DFT results

When the reaction CrOCl2(g) → CrCl2(g) + O(g) is calculated with CCSD(T)//ωB97X-D3(BJ) (remark: not checked against measurements; some of this molecule's thresholds have a large triples correction), the bond dissociation energy (BDE) at 0 K is 5.01 eV.
When a (0001) slab in vacuum with 3 cation layers cleaved from bulk wurtzite ZnO (space group P6_3mc) (2×2 cell, with 1 × (O²⁻ added on the positive face and O²⁻ taken off on the negative face) per 36 Å² cell) is calculated with r²SCAN on r²SCAN+rVV10 geometries (remark: not checked against measurements), the surface energy per unit area (mean of both faces) is 1.6 J/m2, the energy relative to bulk wurtzite (P63mc) is 594.1 meV per cation and the vacuum level difference between the polar faces (positive minus negative) is -0.15 eV.